Simulation summary

crystal  case  theory  remark  result
monoclinic Ga2O3  oxygen-indium pair (O_i–In_Ga), charge -1, spin 1/2, on the Ga site with 6 O at a mean 2.00 Å, about C1 symmetry, nucleus: Ga with 6 O at 1.85 to 2.10 Å, 3.36 Å from the atom with the most spin  DD-PBE0 on HSE06 geometries  this charge is never the stable one; the isotropic part lacks core polarization  isotropic ⁶⁹Ga hyperfine coupling a -26.6 MHz; axial ⁶⁹Ga hyperfine coupling b (A∥ = a + 2b) 0.49 MHz
amorphous SiO2 sandwiched between TiN(001) electrodes with 1.7 additional O atoms/nm²  O atom (bonded to 1 Si at 1.62 Å and 1 La at 2.20 Å with an angle of 149°; bonded to the added La; 3.7 Å into the amorphous SiO2 from the electrode's outer plane) at La on Si's site (2.9 Å into the amorphous SiO2 from the electrode's outer plane) in a stack  r2SCAN ΔSCF  atoms' shifts narrowly missed their lab check; one small model of the interface; atoms move off their sites  core-level O 1s binding-energy shift (relative to the same atom without the defect) -2.07 eV